Simulation summary

AlN (F-43m), cleavage on the (111) plane, cut between atomic planes 1.89 Å apart, with Al outermost on one side and N on the other
functional: PBEsol on rescaled r²SCAN geometries
remark: not checked against measurements; may depend on the slab's thickness
relaxed cleavage energy (sum over both faces, 1×1 cell): 7.30 J/m²
sum of the unrelaxed surface energies of the two cleavage faces (γ_1 + γ_2): 8.06 J/m²

SiO2(101) (α-cristobalite, 4.9 single silanols/nm²), band of the Si-O stretch of OH bonded to Hf and Si (one mode per cell) at the reacting site after the step O-HfI3* + H2S → O-HfI2(SH)* + HI (earlier: HfI4 binds at O-H and loses I as HI), 1.6 nm² per periodic cell
functional: PBEsol
remark: the product may have lower forms
mean internuclear distance r of the bonds taking part in the stretch: 1.689 Å

interstitial H near the interface of amorphous HfO2 on amorphous SiO2, 4.0 Å into the amorphous HfO2 from interface 1, bonded to 1 O at charge +2, bonded to 3 Hf at charge -1, Fermi level at the VBM of amorphous HfO2, against H2 molecules
functional: HSE06
remark: one site in one model; the H stays a proton, with its electrons on the stack's own atoms; not checked against measurements
E_f (q = 0): 2.32 eV

half a monolayer of O in threefold-hollow sites on Mo(110), 2×1, band of the antisymmetric Mo-O stretch of O bonded to three Mo (the higher in wavenumber of 2 such; 8 modes per cell), 1.1 nm² per periodic cell
functional: r²SCAN+rVV10
remark: not checked against measurements
IR intensity per cell with the field normal to the surface: 0.9 km/mol

indium zinc oxide (amorphous, 2 In per 1 Zn), O atom (bonded to 4 In; 2.56 Å from the defect) at an O vacancy holding one H (charge +1; as H on metal; the missing O was bonded to 4 In; nearest metals In at 1.9 Å, In at 2.1 Å, In at 2.4 Å, In at 2.6 Å and In at 3.3 Å)
functional: r²SCAN
remark: not checked against measurements; a learned potential made the glass; without the cell's charged background, about 0.2 eV higher per unit of positive charge; with the core hole its sign may differ
initial-state chemical shift of the O 1s binding energy from its mean in the defect-free film: -0.13 eV
initial-state O 1s core-level binding energy shift relative to the same atom in the defect-free structure: 0.35 eV

Si-N bond scission by aqueous H3PO4 in Si(NH2)2(OH)-NHSiH3 (a model cluster for Si3N4), 2 additional explicit water molecules, 1 M etchant, associative mechanism
functional: ωB97M-V/SMD//B3LYP-D4
remark: this method missed its lab check; probably overstates the barrier, as another protonated group would leave first; another path, with a much lower barrier, may be taken instead; ωB97M-V's Si-N barriers are far below those from measured etch rates
gas-phase electronic term ΔE‡_gas of the Gibbs energy of activation at 25 °C: 28.6 kJ mol⁻¹
solvation contribution to the Gibbs free energy of activation (implicit solvent, 25 °C): 27.2 kJ mol⁻¹
zero-point correction to the Gibbs free energy barrier at 25 °C: -14.1 kJ mol⁻¹
thermal enthalpy contribution to the Gibbs free energy of activation at 25 °C: -3.7 kJ mol⁻¹
entropic contribution (−TΔS‡) to the Gibbs free energy of activation at 25 °C: 8.1 kJ mol⁻¹

theta-Al2O3, F on the O site adjacent to F on the O site (F_O–F_O), charge +1, spin 1/2, on the O site with 3 Al at a mean 1.83 Å and the O site with 3 Al at a mean 1.79 Å, about C1 symmetry, nucleus: Al with 2 O at 1.76 to 1.77 Å and 2 F at 1.85 to 1.90 Å, with the most spin
functional: HSE06
remark: this charge is never the stable one; the isotropic part lacks core polarization
smallest-magnitude principal value of the ²⁷Al hyperfine tensor: 736 MHz
intermediate-magnitude principal value of the ²⁷Al hyperfine tensor: 736 MHz
aluminum-27 A-tensor principal value with the largest magnitude: 826 MHz

hydroxylated monoclinic HfO2(001), with 7.6 bridging OH per nm², C atom (in C11H24N3Zr; bonded to H, 2 C and Zr) of reacted ZrCp(NMe2)3 (turned into C11H24N3Zr (with H from the slab, on Hf and O)), coverage 0.95 per nm²
functional: PBEsol ΔSCF on r²SCAN+rVV10 geometries
remark: its lab check passed, but had no case like this; other products may be lower
C 1s BE (vs. E_vac of the adsorbate-free surface, one-point calibration to experiment): 288.62 eV

am-InGaZnO4, Zn atom (bonded to 5 O; 3.39 Å from the defect) at an O vacancy (charge +2; the missing O was bonded to 4 Zn; nearest metals Zn at 2.3 Å, Zn at 2.4 Å, Zn at 2.4 Å, Zn at 3.3 Å and Zn at 3.4 Å)
functional: r²SCAN
remark: such values missed their lab check; a learned potential made the glass; the sign means little, as η is near 1
⁶⁷Zn C_Q: -13.5 MHz
electric field gradient asymmetry parameter: 0.91

the gas-phase addition Mo((CH3)3CN)2Cl2 + SiH4 → Mo((CH3)3CNH)((CH3)3CN)(SiH3)Cl2
functional: PW6B95-D3(BJ)//ωB97X-D3(BJ)
remark: not checked against measurements
enthalpy change of the reaction at 298 K: -13.4 kJ mol⁻¹

*HCOOH → *CHOH + *O on Ir(211) predosed with fluorine to 12.8 atoms nm⁻², slab cell with a surface area of 1.09 nm²
functional: harmonic transition-state theory on r²SCAN+rVV10//rev-vdW-DF2
remark: the same calculation in rev-vdW-DF2 missed its lab check on clean surfaces' barriers; the layer rearranges into a higher form than its reference, and a lower one may exist; the barrier may be too low, as DFT didn't follow the whole path
log₁₀ of the forward rate constant k_f (s⁻¹) at 200 °C: -11.9
log₁₀ of the forward rate constant k_f (s⁻¹) at 300 °C: -7.7
log₁₀ of the forward rate constant k_f (s⁻¹) at 400 °C: -4.7
lg(k_rev/s⁻¹) at 300 °C, site-normalised, unit coverages: -0.2
log10 of the probability of reaction per impinging gas molecule at 300 °C, provided the layer does not block it: -13.4

hydroxylated h-La2O3(0001) with 10.0 OH nm⁻², surface O atom (bonded to O and 3 La; 2.7 Å below the adsorbate-free surface's top heavy atom) beside reacted ClF3 (split into ClF2 (on La) and F (on La)), coverage = 0.83/nm2
functional: PBEsol ΔSCF on r²SCAN+rVV10 geometries
remark: its lab check passed, but had no case like this; one of several forms of this termination; the surface is metastable, as it has a lower form; other products may be lower; a little less sure, as it converged slowly
O 1s BE (vs. E_vac of the adsorbate-free surface, one-point calibration to experiment): 535.21 eV

TiC (Fm-3m), O migration by the interstitial mechanism, at rest O takes a site of C and pushes that atom out
functional: r²SCAN+rVV10 on rescaled r²SCAN geometries
remark: not checked against measurements; a lower path may have been missed
3D migration energy barrier E_m without zero-point correction: 4.28 eV
migration energy E_m for three-dimensional diffusion including r2SCAN ZPE: 4.27 eV

β-Si3N4(0001) with 6.0 OH and 6.0 NH per nm², etch step (*N)2(*NH)Si(OH) + HF(g) + NH3(g) → (*N)2(*NH)SiF + H2O(g) + NH3(g) (HF replacing OH, with NH3 as the proton's relay), 1.50 nm² cell
functional: HSE06-D3(BJ)//r²SCAN+rVV10
remark: not checked against measurements; a proton is already shared or passed in the adsorbed state; the surface is metastable, as it has a lower form
total binding energy of the two coadsorbed reactants relative to the free molecules and surface (negative if bound): -1.42 eV

Al7BN8 (Cm, no. 8), interstitial Cr (Cr_i), ordered phase of the alloy, optimal growth conditions for incorporation, Cr chemical potential 0 eV relative to its elemental reference
functional: r²SCAN with HSE06 band edges
remark: a lower state may be missing; not checked against measurements
formation energy (charge +2, Fermi level at VBM): -0.92 eV
formation energy (charge +1, Fermi level at VBM): 0.84 eV
formation energy (charge 0, Fermi level at VBM): 3.91 eV
formation energy (charge -1, Fermi level at VBM): 7.41 eV
formation energy (charge -2, Fermi level at VBM): 11.91 eV
formation energy (charge -3, Fermi level at VBM): 16.44 eV

CdCl2 layer stacked antiparallel on SnSe2 in the stacking midway between AbC AcB and AbC BaC, anion positions in capital letters, lowest plane first, strained to remove the lattice mismatch
functional: rev-vdW-DF2
remark: not checked against measurements
out-of-plane potential difference (top minus bottom, in vacuum): 65.6 mV

indium at the coincidence-lattice interface of rhodium (111) with the aluminum-terminated (0001) face of α-phase Al2O3, most favorable segregation site, 1 solute per 0.75 nm², supercell with 3:1 surface cells, rotation angle 30°, in-plane strains in Al2O3 of -2.2% and -2.2%
functional: r²SCAN
remark: an idealized interface, with no sites tried inside the Al2O3; a lower structure may exist; a lower, rearranged form isn't counted; the host has moments that may be an artifact
minimum In-Rh distance from the solute: 2.73 Å
Bader charge of the In solute: 0.85 e
Voronoi volume V_V of solute In: 14.6 Å3

gallium zinc oxide (amorphous, 2 Ga per 1 Zn), O atom (neighbours Ga at 1.87 Å (which has 4 O), Ga at 1.88 Å (5 O), Zn at 1.96 Å (3 O)), sample 4, generated by quenching, no defect introduced, smeared by 1 eV, energy axis anchored to the peak position measured for ZnO
functional: r²SCAN with half a core hole
remark: not checked against measurements; a learned potential made the glass
O K-edge absorption cross section at the 1st of 3 peaks: 1.09 Mb
σ_peak (O K-edge, 2nd of 3 peaks): 1.21 Mb
O K-edge XANES peak cross-section (peak 3 of 3): 0.45 Mb

alpha-quartz GeO2 (P3121, no. 152), Hf on the Ge site adjacent to N on the O site (Hf_Ge–N_O), charge +1, spin 1, about C1 symmetry, nucleus: O with 1 Ge at 1.74 Å and 1 Hf at 1.92 Å, 2.76 Å from the atom with the most spin
functional: r²SCAN on HSE06 geometries
¹⁷O C_Q: -4.68 MHz
∫(ρ↑ − ρ↓) dV over the atom's Voronoi cell: 0.045 electrons

gaseous Rh(O2CH), name: (formato)rhodium
functional: binary-encounter-Bethe (BEB) theory on G0W0 levels//ωB97X-D3(BJ)
remark: not checked against measurements
total electron-impact ionization cross section at the peak: 12.4 Å²
energy of the electron-impact ionisation cross-section maximum: 83 eV

gallium zinc oxide (amorphous, 5 Ga per 1 Zn), Ga atom (bonded to 4 O; 3.79 Å from the defect) at an O vacancy holding one H (charge +1; as H on metal; the missing O was bonded to 3 Ga; nearest metals Ga at 1.6 Å, Ga at 2.0 Å, Ga at 3.0 Å, Ga at 3.1 Å and Zn at 3.3 Å)
functional: r²SCAN
remark: such values missed their lab check; a learned potential made the glass; includes a lasting rearrangement of the glass
gallium-71 quadrupolar coupling C_Q: 23.0 MHz
electric field gradient asymmetry parameter: 0.26

bare W(110) slab, C atom (bonded to H, O and 2 C) of intact adsorbed AlMe2(OiPr), coverage = 0.88/nm2
functional: r²SCAN ΔSCF on r²SCAN+rVV10 geometries
remark: not checked against measurements; at best metastable, as a reacted form is lower
core-level C 1s binding-energy shift (relative to C bonded to H, O and 2 C in gaseous AlMe2(OiPr), after adding the adsorbate-free surface's work function): -0.74 eV
initial-state part of the C 1s shift (relative to C bonded to H, O and 2 C in gaseous AlMe2(OiPr), after adding the adsorbate-free surface's work function): 1.62 eV
final-state (screening) part of the C 1s shift (relative to C bonded to H, O and 2 C in gaseous AlMe2(OiPr), after adding the adsorbate-free surface's work function): -2.36 eV

amorphous In-Ga-Zn-O (In:Ga:Zn = 4:1:1), In atom (bonded to 6 O; 2.58 Å from the defect) at an O vacancy holding one H (charge -1; as H on metal; the missing O was bonded to 1 In and 2 Ga; nearest metals Ga at 1.6 Å, In at 1.7 Å, Ga at 2.1 Å, In at 3.5 Å and In at 3.6 Å)
functional: r²SCAN
remark: not checked against measurements; a learned potential made the glass; it may ionize in a larger cell; metals trap two of the electrons, and in HSE06 such forms are almost never as stable as charge +1; without the cell's charged background, about 0.2 eV higher per unit of positive charge; with the core hole its sign may differ
initial-state chemical shift of the In 1s binding energy from its mean in the defect-free film: 0.57 eV
initial-state In 1s core-level binding energy shift relative to the same atom in the defect-free structure: -0.01 eV

adsorbed NH3 reacting with adsorbed O to give adsorbed NH2 plus adsorbed OH on the ZrSi2(021) surface (axes c < a < b) terminated by Si
functional: rev-vdW-DF2
remark: not checked against measurements
reaction energy at infinite separation of the adsorbed species: -0.47 eV

indium zinc oxide (amorphous, 5 In per 1 Zn), O atom (neighbours In at 2.05 Å (which has 5 O), In at 2.14 Å (6 O), In at 2.20 Å (6 O)), sample 5, generated by quenching, no defect introduced, smeared by 1 eV, energy axis anchored to the peak position measured for ZnO
functional: r²SCAN with a full core hole
remark: not checked against measurements; a learned potential made the glass
O K-edge absorption cross section at the 1st of 3 peaks: 0.88 Mb
σ_peak (O K-edge, 2nd of 3 peaks): 0.77 Mb
O K-edge XANES peak cross-section (peak 3 of 3): 0.59 Mb

4H-SiC (P63mc), Cl on C's site next to interstitial C, on the hexagonal site of C, net spin 0 μB at charge +1 and 1 μB at charge 0, in a metastable form at charge +1
functional: DD-r²SCAN
remark: it has rearranged away from the named sites
mass-weighted displacement ΔQ between charge states +1 and 0: 1.04 amu^½ Å
maximum displacement of any atom between the q = +1 and q = 0 geometries: 0.14 Å

reaction AlH(CH3)2* → AlH(CH3)* + CH3* on Al-terminated θ-CuAl2(001) precovered with 1.1 iPr-amd per nm², 1.83 nm² cell, iPr-amd: N,N'-diisopropylacetamidinate
functional: rev-vdW-DF2
remark: this method puts whole depositions too far uphill
reaction energy at infinite separation of the adsorbed species: -0.06 eV

HfZrO4 (Pc, no. 7), Ag on the Hf site (Ag_Hf), net magnetization 1 μB (q = -2), 0 μB (q = -3)
functional: HSE06
remark: such values missed their lab check
reorganisation energy λ for q = -2, starting at the q = -3 equilibrium geometry: 1.04 eV
electron–phonon coupling strength (Huang–Rhys factor) in charge state -2, from the geometry of charge state -3: 21
effective vibrational quantum ħΩ at charge -2 along the generalized coordinate Q between charge states -2 and -3: 42 meV
reorganisation energy λ for q = -3, starting at the q = -2 equilibrium geometry: 1.10 eV
electron–phonon coupling strength (Huang–Rhys factor) in charge state -3, from the geometry of charge state -2: 24
effective vibrational quantum ħΩ at charge -3 along the generalized coordinate Q between charge states -2 and -3: 39 meV

extra hydrogen atom in an interstitial position near the SiO2/SiC(1-100) boundary (4H polytype), depth of 1.8 Å in amorphous SiO2 from interface 2, 1 O neighbor(s) in charge state +1, 1 C neighbor(s) in charge state -1
functional: HISS
remark: one site in one model; the H stays a proton, with its electrons on the stack's own atoms; not converged with the cell's size; its depth differs with its charge; the same calculation in HSE06 missed its lab check
U_eff (q = 0): 0.29 eV

cation–anion codoped Pca2₁ Hf0.5Zr0.5O2 (La on 6.25% of cation sites, H on 3.12% of anion sites), zero pressure, one Hf15Zr15La2O62H2 SQS
functional: PBEsol
⟨ε^S⟩, static relative permittivity: 24.5
static dielectric tensor component ε_11 at fixed strain, with 1 along the long axis a: 21.4
static relative permittivity ε_r along the b axis at constant strain: 26.3
static dielectric constant along the polar c axis at fixed strain: 25.7

indium zinc oxide (amorphous, 1 In per 3 Zn), O atom (bonded to 2 In and 2 Zn; to 1 In and 3 Zn without the defect; 2.99 Å from the defect) at an O vacancy holding two H (charge +2; as one H on metal and a hydroxyl; the missing O was bonded to 4 Zn; nearest metals Zn at 1.9 Å, Zn at 1.9 Å, Zn at 2.1 Å, Zn at 3.2 Å and Zn at 3.4 Å)
functional: HSE06 on r²SCAN geometries
remark: such values missed their lab check; a learned potential made the glass; the sign means little, as η is near 1
oxygen-17 quadrupolar coupling C_Q: -1.28 MHz

slab model of the tetragonal ZrO2 (112) surface (P42/nmc, free-standing, 8 cation layers), Miller indices refer to a 3.6 × 3.6 × 5.2 Å cell, 1 O per 37 Å² cell on each surface replaced by 2 Cl each
functional: one-shot HSE06 on r²SCAN+rVV10 orbitals and geometries
remark: not checked against measurements; the bare film is only metastable; it may have no barrier to the lower form; only metastable
substitution energy per O replaced with 2 Cl, relative to the clean slab, with HCl as reactant and H2O as by-product (negative if exothermic): -2.541 eV
change in ionization potential relative to the bare film (from the bulk VBM, averaged over both surfaces): 2.07 eV